DFT results

crystal	symmetry	case	method	remark	result	observed
(110) triclinic CdLiBO3 surface	P-1	t_film = 4.4 Å	HSE06	-	average distance from each atom to its closest neighbor 1.589 Å; separation of the film's two opposite outermost atomic planes 3.510 Å; closest atom–atom distance 1.353 Å	-
tetragonal Ga2YSb	P4/mmm	neutral hydrogen interstitial, relative to the pure elements, supercell of 32 atoms	r2SCAN	-	defect formation energy 1.16 eV	-
monoclinic MnAgBr3	C2/m	neutral manganese on the silver site, 30-atom supercell	rev-vdW-DF2	-	total spin moment m_s of the cell 34 μ_B; highest spin magnetic moment among all atomic sites 4.334 μ_B	-
cubic AuPt3La4	Pm-3m	neutral vacancy on the gold sublattice, 32-atom supercell	PBEsol	-	electronic density of states near the Fermi level (within about 0.4 eV) 0.542 states/eV per atom	-
CaAu5Ga	I-4m2	-	HSE06	-	electronic density of states near the Fermi level (within about 0.4 eV) 0.263 states/eV per atom	-
tetragonal InAuRh2	P4/mmm	neutral vacancy on the gold sublattice, relative to the pure elements, supercell of 32 atoms	PET-OMat-S (machine-learned potential)	-	defect formation energy 1.74 eV	-
(010) orthorhombic NiScP surface	Pnma	t_film = 7.4 Å	PBEsol	-	electronic density of states near the Fermi level (within about 0.2 eV) 0.501 states/eV per atom	-
cubic InFe4Ta	F-43m	-	LDA	-	electronic density of states near the Fermi level (within about 0.4 eV) 1.009 states/eV per atom; degree of spin polarisation around E_F -12.69 %; highest spin magnetic moment among all atomic sites 1.581 μ_B	-
monoclinic Co2VNbGe2	Pm	-	DD-PBE0	-	calculated maximum bandgap in the neighbourhood of the Fermi energy 1.026 eV; calculated E_LUMO − E_HOMO 1.026 eV	-
orthorhombic PtPdS4	Fdd2	-	r2SCAN	-	Pd–neighbour distance averaged over the 6 closest atoms 2.524 Å	-
Sr2Ni3	-	(110) film, about 9 Å thick	r2SCAN	-	E_vac − E_F 2.76 eV	-
monoclinic Nb2FeS6	C2/m	nanosheet, thickness of 2 layers	SOGGA	-	net spin moment 0.23 μB/atom	-
rhombohedral Sn4S3Se4Te	R3m	neutral tellurium on the tin site (next to 3 S and 3 Se), relative to the pure elements, supercell of 24 atoms	HSE06	doubtful: it includes the strain energy of another functional's geometry	defect formation energy 1.64 eV	-
monoclinic Al2Ga5As5Sb2	Cm	neutral vacancy on the antimony sublattice (next to 3 Al and 1 Ga), relative to the pure elements, supercell of 42 atoms	LDA	doubtful: it includes the strain energy of another functional's geometry	defect formation energy 2.81 eV	-
tetragonal Pd5TiSb	P4/mmm	-	HISS	-	electronic density of states near the Fermi level (within about 0.4 eV) 0.357 states/eV per atom	-
rhombohedral Bi2Te3	R-3m	Se substituting for Bi, 7.14% Se	HSE06	-	calculated maximum bandgap in the neighbourhood of the Fermi energy 0.983 eV; calculated E_LUMO − E_HOMO 0.000 eV	undoped Bi2Te3 (trigonal, R-3m): band gap = 0.13 eV
rhombohedral CoMgLi2N2	R3m	-	AM05	not the ground state	calculated E_gap 0.00 eV	-
(11-20) rhombohedral ZnHg4Se2Te3 surface	R3m	t_film = 4.4 Å	LDA	-	calculated direct band gap 1.504 eV	-
Zr4Pd3PtIn8	I4/mmm	-	r2SCAN	-	density 9.471 g/cm³; average distance from each atom to its closest neighbor 2.894 Å; cell length a 6.493 Å; unit-cell edge length c 14.95 Å; Pd–neighbour distance averaged over the 8 closest atoms 2.823 Å; Pt–neighbour distance averaged over the 8 closest atoms 2.823 Å	-
CuAl2-type In2Cu	I4/mcm	-	vdW-DF	-	electronic density of states near the Fermi level (within about 0.4 eV) 0.426 states/eV per atom	-
YScCu2	P4/mmm	-	LDA	doubtful: it includes the strain energy of another functional's geometry	E_form -0.18 eV per atom	-
trigonal Ga6Ni2Co	P-3m1	-	MACE-MPA-0 (machine-learned potential)	-	elastic stiffness c44 30.32 GPa; Poisson's ratio ν_H in the Hill approximation 0.347; aggregate compressional wave velocity V_P 4.443 km s⁻¹; speed of sound (shear waves, polycrystal) 2.150 km s⁻¹; Θ_D (elastic) 289.0 K	-
orthorhombic Sn3Ni3Ca2BaGe6	Fmm2	-	r2SCAN	-	E_form -0.39 eV per atom	-
trigonal Cu5NiRu2	P3m1	-	vdW-DF2	doubtful: it includes the strain energy of another functional's geometry	E_form 0.26 eV per atom	-